Calculated properties

r2SCAN meta-GGA run on MgTi2Au in P4/nmm finished: largest atomic moment = 0.91 μB, magnetisation = 0.00 T, size of the spin polarisation at Fermi level = 0.00 %, lead of parallel spins over the best other order = -41 meV per magnetic atom
r2SCAN meta-GGA run on Cu4I3Br in Pm finished: density = 5.56 g/cm³, energy above competing phases = 24 meV/atom, cohesive energy = 2.81 eV/atom
r2SCAN meta-GGA run on LiSiBO4 in R3 finished: net magnetic moment = 0.00 μB per atom
r2SCAN meta-GGA run on Sr2FeAuS4 in P42/mmc finished: largest atomic moment = 3.49 μB, magnetisation = 0.00 T, lead of parallel spins over the best other order = -377 meV per magnetic atom
r2SCAN meta-GGA run on NaMnMoO4F in C2/c finished: largest atomic moment = 4.06 μB, magnetisation = 0.00 T, lead of parallel spins over the best other order = -38 meV per magnetic atom
r²SCAN+rVV10 run on LiMnSb in P4/nmm finished: density = 4.94 g/cm³, energy above competing phases = -63 meV/atom, cohesive energy = 3.12 eV/atom
r²SCAN+rVV10 run on Zr5GaBi2 in Pnma finished: formation energy = -0.55 eV per atom
r2SCAN meta-GGA run on Mn2RuP3 in Pnma finished: formation energy = -0.60 eV per atom
the RPA on formation and cohesion (on r²SCAN's orbitals) run on half-Heusler ZrIrSb (remark: from hcp Zr) finished: formation energy by the RPA = -1.04 eV per atom
r²SCAN+rVV10 run on ThOTe (thorium oxide telluride) in P4/nmm finished: density = 9.58 g/cm³, energy above competing phases = -97 meV/atom, cohesive energy = 6.84 eV/atom [expt.: density = 9.72 g/cm³ (PbFCl type, X-ray density, X-ray diffraction)]
r2SCAN meta-GGA run on MnRhSi in P-62m finished: calculated band gap = 0.00 eV
r2SCAN meta-GGA run on CuPt2ScO6 in P42/nnm finished: net magnetic moment = 0.00 μB per atom
r²SCAN+U run on YCrO4 in I41/amd finished: net magnetic moment = 0.17 μB per atom
r2SCAN meta-GGA run on Nb2O3 in Pbcn finished: formation energy = -2.56 eV per atom
r2SCAN meta-GGA run on SmAgUO5 in P21/c finished: density = 8.15 g/cm³, energy above competing phases = 13 meV/atom
r²SCAN+DMFT at 600 K with a fixed double counting run on A15 Nb3Te finished: magnetic ions' share of the states at the poorer edge of the gap by DMFT, taken as 0 if there is no gap or a wide band sets it = 0.00 %